Simulation summary

non-crystalline In–Ga–Zn oxide with [In]:[Ga]:[Zn] = 1:2:1, Ga atom (bonded to 4 O at 1.84 to 1.89 Å), defect-free, quenched sample 2 by r2SCAN meta-GGA (remark: such values missed their lab check; a learned potential made the glass) => nuclear quadrupole coupling constant C_Q of ⁷¹Ga 13.3 MHz, electric-field-gradient (EFG) asymmetry η 0.87
p(2×2)-O/Ir(111) (0.25 ML, fcc hollow), F atom (in a molecule with no bond to the surface; bonded to Cl; F-Cl 1.66 Å) of intact adsorbed ClF3, coverage 0.98 per nm² by r2SCAN ΔSCF on r2SCAN+rVV10 geometries (remark: its lab check passed, but had no case like this; partly dissociated, with a bond stretched by over 18%; at best metastable, as a reacted form is lower; a charge-transfer final state, so the main line may lie higher) => F 1s XPS peak position on a Fermi-referenced binding-energy scale calibrated with one measured line 683.86 eV
gas-phase dissociative ionization e⁻ + InMe → In + CH3⁺ + 2 e⁻ by PBE0-D3(BJ)//ωB97X-D3(BJ) (remark: not checked against measurements) => thermodynamic threshold energy at 0 K 12.13 eV
InGaZnO4 (amorphous, low density, 4.75 g/cm³), In atom (bonded to 5 O at 2.08 to 2.16 Å), defect-free, quenched sample 4 by LAK on r2SCAN geometries (remark: such values missed their lab check, which had only other elements; a learned potential made the glass) => ¹¹⁵In C_Q 237 MHz
Ta + Os system (two neutral atoms in free space), lowest electronic state found, relative to the separate atoms by scalar-relativistic PBE0 (remark: not checked against measurements) => pair potential V(r) at r = 1 Å 268.3 eV
gas-phase reaction Ru(EtCp)(dmpd) + Si(OH)(NH2)3 → Ru(OSi(NH2)3)(EtCp) + Hdmpd, second reactant: a molecular model of a silanol on nitride; surface modeled: silicon nitride; Hdmpd: 2,4-dimethyl-1,3-pentadiene, dmpd: 2,4-dimethylpentadienyl by ωB97X-D3(BJ) (remark: the new group bends back onto the metal, which a surface may not allow) => Ru-O bond length in the first product (bond formed by the reaction) 2.02 angstrom, Ru–O Mayer bond order in the first product (new bond) 0.55, Hirshfeld charge of Ru in the first product 0.34 e
CHCHCH adsorbed on Si-terminated t-WSi2(112) by rev-vdW-DF2 => q_Bader(ads) -1.59 e, work function shift on adsorption at 1 adsorbate per 1.24 nm² -0.23 eV, highest harmonic vibrational frequency of the adsorbate 3044 1/cm
hydroxylated α-cristobalite SiO2(101) (single silanols, 4.9 OH/nm²), Cl atom (in Cl3GaHHfO2; bonded to Hf; one of 3 alike) of the adsorbed product of the step Ga-O-H* + HfCl4 → Ga-O-HfCl3* + HCl (earlier: GaMe3 binds at O-H and loses Me as CH4, then H2O replaces the grafted group's Me with OH, releasing CH4 (twice)), coverage 0.61 per nm² by r2SCAN ΔSCF on r2SCAN+rVV10 geometries (remark: not checked against measurements; the product may have lower forms) => EB(Cl 2p3/2) − EB(Cl 2p3/2, Cl bonded to Hf in HfCl4 gas) -1.78 eV, ΔBE_initial(Cl 2p3/2) vs. Cl bonded to Hf in HfCl4(g) -1.08 eV, Cl 2p3/2 final-state shift (screening part only) vs. Hf-bonded Cl in HfCl4(g) -0.70 eV
Si-O hydrolysis step in acidic wet etching of low-k OSG (modeled by the Si(CH3)2F-OSiH3 cluster) with aqueous H3O⁺, 3 further explicit waters, etchant at 1 mol/L, associative path by ωB97M-V/C-PCM//B3LYP-D4 (remark: this method missed its lab check; probably too high, as the hydronium must stay beside the bond) => activation free energy at 25 °C (largest rise from the reactants or any earlier minimum) 95.5 kJ/mol, decadic logarithm of the Eyring–Polanyi rate per bond in s⁻¹ at 25 °C with etchant at 1 mol dm⁻³ -3.9
amorphous In-Ga-Zn oxide (In:Ga:Zn = 4:1:1), O atom (bonded to 2 In and 1 Ga; 3.58 Å from the defect) at an O vacancy (charge +2; the missing O was bonded to 3 In and 1 Ga; nearest metals In at 2.2 Å, In at 2.4 Å, Ga at 2.6 Å, In at 2.8 Å and In at 3.8 Å) by r2SCAN meta-GGA (remark: such values missed their lab check; a learned potential made the glass) => ¹⁷O quadrupole coupling C_Q (eQV_zz/h) 4.95 MHz, electric-field-gradient (EFG) asymmetry η 0.46
free-standing (0001) film of 5 cation layers cut from layered hexagonal (P63/mmc) ZnO, indexed on a 3.4 × 3.4 × 4.4 Å cell, bare by HSE06 on r2SCAN+rVV10 geometries (remark: not checked against measurements; the k-mesh can miss a band edge) => mean IE of the two faces 6.49 eV, mean of the top- and bottom-surface EAs 3.55 eV, calculated band gap Eg (counting any surface states) 2.9 eV
PdAl (space group P213) by r2SCAN + defect scattering theory (remark: not checked against measurements) => dilute-limit residual resistivity increase per at.% of excess Pd, off-stoichiometry accommodated by Pd antisites on the Al sublattice 42.4 μΩ cm, dilute-limit residual resistivity increase per at.% of excess Al, off-stoichiometry accommodated by Al antisites on the Pd sublattice 15.0 μΩ cm
non-crystalline In–Ga–Zn oxide with [In]:[Ga]:[Zn] = 2:2:1, O atom (bonded to 2 In, 1 Ga and 1 Zn at 1.97 to 2.21 Å), defect-free, quenched sample 3 by LAK on r2SCAN geometries (remark: such values missed their lab check; a learned potential made the glass) => ¹⁷O quadrupole coupling C_Q (eQV_zz/h) 1.69 MHz
gas-phase ion-pair formation e⁻ + NiCl2(cod) → NiCl2⁻ + cod⁺ + e⁻, cod: 1,5-cyclooctadiene by PBE0-D3(BJ)//ωB97X-D3(BJ) (remark: not checked against measurements) => thermodynamic threshold energy at 0 K 6.77 eV
alpha-CaF2, O_F defect by r2SCAN with HSE06 band edges (remark: the host's gap may be too narrow; this method missed its lab check) => trap level Et − Ev (+1/0) 2.07 eV, trap depth Ec − Et (+1/0) 7.38 eV, trap level Et − Ev (0/-1) 4.17 eV, trap depth Ec − Et (0/-1) 5.28 eV
gas-phase reaction SiI3N(C(CH3)(NCH3))(CH3) → SiI2N(C(CH3)(NCH3))(CH3) + I by CCSD(T)//PBE0-D3(BJ) => 298 K enthalpy of reaction 274.9 kJ/mol
the gas-phase dissociative ionization e⁻ + TeO2(OH) → TeO(OH) + O⁺ + 2 e⁻ by PBE0-D3(BJ)//ωB97X-D3(BJ) (remark: not checked against measurements) => thermodynamic threshold energy at 0 K 16.33 eV
surface reaction CH3C(CH2)NC(CH3)NCCH2* → CH2C(CH2)NC(CH3)NCCH2* + H* on the Ni-terminated δ-Ni2Si(100) surface (axes b < a < c) by rev-vdW-DF2 (remark: this method missed its lab check) => Ea from the adsorbed reactant 0.72 eV, apparent activation barrier, referenced to the gas-phase reactant -2.85 eV
the aqueous equilibrium [Al(H2O)6]³⁺ + C6H8N3O2⁻ ⇌ [Al(C6H8N3O2)(H2O)3]²⁺ + 3 H2O, ligand, in any protonation state: L-histidinate by PBE0-D3(BJ)/SMD//B3LYP-D4 with no outer waters (remark: the same calculation in ωB97M-V/SMD missed its lab check; the method's mean absolute error on like measurements is 8.8 log units) => log stability constant (log₁₀ K) at 25 °C 27.5
[In(NH3)3(H2O)3]³⁺(aq), octahedral, singlet by B3LYP-D4/C-PCM with no outer waters => In–N(ammine) bond distance 2.231 angstrom, indium–water bond length 2.270 angstrom
HfO2 (polar orthorhombic Pca2₁) doped with Mn on 6.25% of the cation sublattice and charge-balanced by vacancies on 3.12% of O sites, stress-free, one quasi-random Hf30Mn2O62 cell, single domain, axis 1 the long one and 3 along the polarization as counted from fluorite by r2SCAN+rVV10 (remark: not checked against measurements) => d33 -1.6 pm/V, d31 -2.2 pm/V, d32 -2.2 pm/V, d15 -2.3 pm/V, d24 6.3 pm/V, effective d33,f of a film clamped by its substrate, along c -2.98 pm/V
POF3 adsorbed on the Rh(211) surface by rev-vdW-DF2 (remark: some starts fell apart, so it may be short-lived) => ΔZPVE on adsorption -0.03 eV, q_Bader(ads) -0.66 e, work function shift on adsorption at 1 adsorbate per 1.07 nm² 0.65 eV, highest harmonic vibrational frequency of the adsorbate 829 1/cm
polar orthorhombic (Pca21) ZrO2 with Y on 6.25% of the cation sites and Ta on 6.25% of the cation sites, (001) film at 0% biaxial strain, one quasi-random Zr28Y2Ta2O64 cell by r2SCAN+rVV10 (remark: not checked against measurements) => mean strain-clamped static permittivity, electronic plus ionic 25.4, out-of-plane static relative permittivity of the film, strain-clamped 27.1, mean optical dielectric constant 5.04, low-frequency dielectric constant along [100], the long axis, at constant strain 21.7, εb at fixed strain (static) 27.5, κ along the polar axis c (static, fixed strain) 27.1
(101) twin boundary in monoclinic ZrO2 by DFT (PBEsol) (remark: not checked against measurements; a lower structure may exist) => σGB (grain boundary energy) 0.538 J m⁻²
non-crystalline In-Zn oxide of metal composition In:Zn = 1:1, Zn atom (bonded to 3 O; to 4 O without the defect; 1.66 Å from the defect) at an O vacancy (charge 0; the missing O was bonded to 2 In and 1 Zn; nearest metals Zn at 1.7 Å, In at 1.7 Å, In at 2.1 Å, In at 3.2 Å and In at 3.4 Å) by r2SCAN meta-GGA (remark: such values missed their lab check; a learned potential made the glass) => ⁶⁷Zn quadrupole coupling constant (C_Q) -19.2 MHz, electric-field-gradient (EFG) asymmetry η 0.65
zincblende GaAs (space group F-43m, No. 216), O_i defect, charge 0, C1 symmetry, local vibrational mode: the highest of 2, an asymmetric As-O-Ga stretch by RPBE at r2SCAN's lattice => ω_harm (64-site cell, 1 k-point) 768 1/cm
O interstitial at the asymmetric 86° (8 -9 1 5)/(4 -3 -1 -15) grain boundary in hcp Ru, site ranked 74 of 143 from the most stable by a learned potential, 0.97 solute atoms per nm² by DFT (PBEsol) (remark: not checked against measurements) => E_seg relative to the most stable site in bulk Ru (negative if bound) -1.05 eV
monoclinic As2Se3, P_Se defect, on the 4e site with 2 As neighbours at a mean 2.41 Å by r2SCAN+rVV10 => Bader charge on P for defect charge state q = +1 0.03 e, Bader charge on P for defect charge state q = 0 -0.14 e, Bader charge on P for defect charge state q = -1 -0.29 e
gaseous triethylindium (InEt3), C atom (bonded to 3 H and C; one of 3 alike), isolated molecule by r2SCAN ΔSCF on r2SCAN+rVV10 geometries (remark: its lab check passed, but lacked some of these elements) => C 1s core-electron binding energy (CEBE) relative to vacuum after calibration to a single measured line 290.26 eV, EB(C 1s) − EB(C 1s of C bonded to 4 H in gas-phase CH4) -0.58 eV, initial-state term of ΔEB(C 1s) relative to C attached to 4 H in CH4 gas 0.17 eV, final-state contribution to the C 1s core-level shift relative to C bonded to 4 H in gas-phase CH4 -0.75 eV
polar orthorhombic (Pca21) ZrO2 with Ca on 3.12% of the cation sites and compensating vacancies on 1.56% of the O sites, (001) film at -1% biaxial strain, one quasi-random Zr31CaO63 cell, uniform polarization reversal through the tetragonal structure by DFT-LDA (remark: not checked against measurements) => ΔEsw (switching barrier) 28.1 meV per formula unit, ΔE between final and initial polarization states, E_final − E_initial, with dopants kept on their original sites 14.9 meV per formula unit, Ps = ΔP/2 along the c axis 53.2 μC/cm2
amorphous MoO3 with an OH density of 4.1 nm⁻², as a model of native Mo oxide, reaction HfCpCl3 → Hf(C5H5)Cl2* + Cl* (HfCpCl3 = trichloro(cyclopentadienyl)hafnium), 1.46 nm² cell by HSE06-D3(BJ)//r2SCAN+rVV10 (remark: r2SCAN+rVV10 missed its lab check on barriers; from a constrained structure, not a true saddle; one patch of a glass that a learned potential made) => ETS − EIS, with the adsorbed state as initial state (IS) 0.23 eV, transition-state energy relative to the separated reactants -0.65 eV
Heusler AlScNi2 by r2SCAN + Boltzmann transport (remark: this method missed its lab check) => phonon-limited electrical resistivity at 295 K 13.6 μΩ cm, phonon-limited electrical resistivity at 373 K 17.4 μΩ cm, phonon-limited electrical resistivity at 673 K 31.6 μΩ cm